According to DFT (r2SCAN), Au1 Y1 Zn1 [P6_3/mmc] has a bare Drude plasma energy of 5.03 eV, an unscreened plasma energy (minimum over polarisation directions) of 4.85 eV, an energy of the lowest plasmon mode of 12.65 eV, a −Re(ε)/Im(ε) at a wavelength of 633 nm of 0.62, a percentage of solar radiation absorbed by an opaque slab of 35 % and a luminous transmittance of a 10 nm thick film of 40 %. At the DFT (r2SCAN) level, Ag3 Cu1 Ti8 [P4/mmm] shows a bare Drude plasma energy of 3.02 eV, an unscreened plasma energy (minimum over polarisation directions) of 2.40 eV, an energy of the lowest plasmon mode of 11.69 eV, a −Re(ε)/Im(ε) at a wavelength of 633 nm of 0.05, a percentage of solar radiation absorbed by an opaque slab of 40 % and a luminous transmittance of a 10 nm thick film of 16 %. According to DFT (r2SCAN), Hf1 Pt9 Sc2 [P4/mmm] has a bare Drude plasma energy of 4.11 eV, an energy of the lowest plasmon mode of 12.45 eV, a percentage of solar radiation absorbed by an opaque slab of 45 %, a luminous transmittance of a 10 nm thick film of 11 %, a hyperbolic window width of 0.00 eV and an interband ε_2 averaged over 800–2500 nm of 19. At the DFT (r2SCAN) level, Ag1 Ga8 Y2 [P4/mmm] shows a bare Drude plasma energy of 5.36 eV, an unscreened plasma energy (minimum over polarisation directions) of 4.30 eV, an energy of the lowest plasmon mode of 13.91 eV, a −Re(ε)/Im(ε) at a wavelength of 633 nm of 0.40, a percentage of solar radiation absorbed by an opaque slab of 27 % and a luminous transmittance of a 10 nm thick film of 14 %. At the DFT (r2SCAN) level, Ir1 Pd1 Rh1 [P-3m1] shows a bare Drude plasma energy of 7.17 eV, an unscreened plasma energy (minimum over polarisation directions) of 5.47 eV, a −Re(ε)/Im(ε) at a wavelength of 633 nm of 1.0, a percentage of solar radiation absorbed by an opaque slab of 18 %, a luminous transmittance of a 10 nm thick film of 12 % and a hyperbolic window width of 0.00 eV. At the r2SCAN+rVV10 level, Bi3 Mg1 [Imm2] shows a bare Drude plasma energy of 6.04 eV, an unscreened plasma energy (minimum over polarisation directions) of 3.97 eV, an energy of the lowest plasmon mode of 13.23 eV, a −Re(ε)/Im(ε) at a wavelength of 633 nm of 0.42, a percentage of solar radiation absorbed by an opaque slab of 29 % and a luminous transmittance of a 10 nm thick film of 18 %. According to DFT (r2SCAN), Ag1 Ba2 In1 [P4/mmm] has a bare Drude plasma energy of 3.43 eV, an unscreened plasma energy (minimum over polarisation directions) of 2.17 eV, an energy of the lowest plasmon mode of 8.67 eV, a −Re(ε)/Im(ε) at a wavelength of 633 nm of 0.05, a percentage of solar radiation absorbed by an opaque slab of 41 % and a luminous transmittance of a 10 nm thick film of 33 %. According to DFT (r2SCAN), Mn1 Si2 V1 Y1 [I-4m2] has a bare Drude plasma energy of 2.26 eV, an unscreened plasma energy (minimum over polarisation directions) of 2.20 eV, an energy of the lowest plasmon mode of 16.90 eV, a percentage of solar radiation absorbed by an opaque slab of 50 %, a luminous transmittance of a 10 nm thick film of 22 % and a hyperbolic window width of 0.00 eV.